mBEEF gives a neutral missing Rh atom (14-fold site) in Rh3Ga4 (space group R-3m, rhombohedral) (28-atom host supercell) an electronic density of states near the Fermi level (within about 0.4 eV) of 0.433 states/eV per atom.
DD-r2SCANH predicts that a neutral As antisite on the P site in Ga3AlP2As2 (space group Fmm2, orthorhombic) (32-atom host supercell) has a calculated width of the largest electronic gap close to EF of 2.046 eV and a calculated occupied-unoccupied gap of 2.046 eV.
GGA-PBEsol gives InAl2N3(010) (space group Cc, monoclinic) (thickness t = 9.7 Å) an electron affinity of 3.90 eV.
When MnSb2S4 (phase not stated) is measured, the band gap is 1.0 eV (600 to 750 K, thermal gap, electrical conductivity). MS2 gives MnSb2S4 (space group P-1, triclinic) (remark: not the ground state) a calculated width of the largest electronic gap close to EF of 0.965 eV and a calculated occupied-unoccupied gap of 0.965 eV.
MS-PBEl gives Co4Ni(100) (space group C2/m, monoclinic) (thickness t = 3.5 Å) an electronic density of states near the Fermi level (within about 0.2 eV) of 0.809 states/eV per atom, a degree of spin polarisation around EF of -64.03 % and a maximum site-projected spin moment of 1.983 μ_B.
SevenNet-0 (machine-learned potential) predicts that Pd3AuBi6Sb2 (space group R-3, rhombohedral) has a formation energy of -0.21 eV per atom.
PET-OMat-S (machine-learned potential) predicts that Pd6Cu2Ge(100) (space group C2/m, monoclinic) (thickness t = 8.0 Å) has an E_surf of 1.44 J m⁻².
MACE-MPA-0 (machine-learned potential) predicts that Hf2FeNi6 (space group C2/m, monoclinic) has a polycrystalline shear modulus in the Voigt-Reuss-Hill approximation of 74.24 GPa, a polycrystalline Young's modulus (Hill) of 195.3 GPa, a frequency of the highest optical mode at Γ in the computed cell of 324.8 1/cm, a polycrystalline Poisson's ratio ν (Hill average) of 0.315, a polycrystalline longitudinal sound velocity of 5.036 km/s and a transverse sound velocity vt of the polycrystalline aggregate of 2.616 km/s.
GGA-PBEsol predicts that Lu2Rh5B4 (space group Fmmm) has a calculated bandgap of 0.00 eV.
HSE gives Ca2Ni4ZnP3 (space group C222, orthorhombic) an electronic density of states near the Fermi level (within about 0.4 eV) of 0.355 states/eV per atom.
GGA-PBEsol predicts that In substituting for Mg in Mg3RhPd2Ga3 (space group P-62m) (1 in 9) has an electronic density of states near the Fermi level (within about 0.4 eV) of 0.404 states/eV per atom.
r2SCAN+SOC gives MoPt2-type WPt2(010) (thickness t = 3.9 Å) an electronic density of states near the Fermi level (within about 0.2 eV) of 1.109 states/eV per atom.
HSE gives a neutral Mo vacancy in MoPt2 (space group Cmcm) (36-atom cell) an electronic density of states near the Fermi level (within about 0.4 eV) of 0.474 states/eV per atom.
r²SCAN gives a neutral La antisite on the Ta site in LaTa2Ir2 (space group I4/mmm, tetragonal) (25-atom host supercell) an average outward displacement of the defect's nearest neighbors of 0.179 Å and a maximum host-atom displacement Δr_max of 0.185 Å.
HSE predicts that InAl3PAs3(11-20) (space group R3m, rhombohedral) (thickness t = 4.1 Å) has an electron affinity of 3.46 eV.
r2SCAN+rVV10 predicts that a neutral missing Pt atom in PtNi3 (space group I4/mmm, tetragonal) (32-atom host supercell) has an electronic density of states near the Fermi level (within about 0.4 eV) of 1.049 states/eV per atom, a degree of spin polarisation around EF of -72.34 %, a net μ_spin per cell of 21.94 μ_B and a maximum site-projected spin moment of 0.899 μ_B.